- 2H-MoSe<sub>2</sub>, yttrium substituting for molybdenum: HSE d<sub>min</sub>(Y–Se), q = -3 2.69 Å, off-center distance of the Y dopant, charge state -3 0.01 Å